Simulation summary

Compound & Symmetry & Case & Theory & Net magnetic moment [μB per atom] \\
\hline
V$_5$K$_2$O$_{13}$ & #107 & - & PBE+U & 0.05 \\
Lu3Ni6Si2 & Im-3m & - & GGA-PBE & 0.00 \\
trigonal ReVS4 & P-3m1 & - & DFT-LDA & 0.00 \\
Ni$_6$FeMn & #123 & biaxial ε$_∥$ = +0.5%, (001) plane & GGA-PBE & 1.25 \\